Calculated properties

Formula & System & Functional & Remark & ⁶⁷Zn quadrupole coupling constant (C_Q) [MHz] \\
\hline
amorphous InGaZnO4 (cooled at 270 K/ps) & Zn atom (bonded to 4 O and 1 H; to 4 O without the defect; 1.93 Å from the defect) at an O vacancy holding one H (charge -1; as H on metal; the missing O was bonded to 2 In, 1 Ga and 1 Zn; nearest metals Ga at 1.8 Å, Zn at 1.9 Å, In at 2.3 Å, In at 3.5 Å and In at 3.6 Å) & HSE06 on r²SCAN geometries & such values missed their lab check; a learned potential made the glass; metals trap two of the electrons, and in HSE06 such forms are almost never as stable as charge +1; includes a lasting rearrangement of the glass & 34.1 \\